| Compound | Method | Remark | Result |
|---|---|---|---|
| Co(0001) on CaF2(111) (fluorite structure) | r2SCAN+rVV10 | this method failed a lab check: a work of adhesion's change between two substrates | ideal work of separation (W_sep) 0.490 J/m²; interfacial work of adhesion (bounded above by 2γ of the metal) 0.493 J/m²; wetting angle 144 degrees |
| tetragonal AgGaS2(101) with a trigonal Ge3N4(10-10) overlayer | r2SCAN+rVV10 | - | separation work 1.17 J/m²; minimum interfacial distance 2.08 Å; interfacial dipole shift -0.323 eV |
| tetragonal CuInSe2(110) with a cubic Li2Te(110) overlayer | r2SCAN+rVV10 | - | separation work 0.396 J/m²; minimum interfacial distance 2.66 Å; interfacial dipole shift -0.670 eV |
| P6/mmm AlB2(10-11) on P63mc MoN(10-11) | r2SCAN+rVV10 | - | separation work 2.77 J/m²; minimum interfacial distance 1.53 Å; contact potential difference (CPD) 0.555 eV |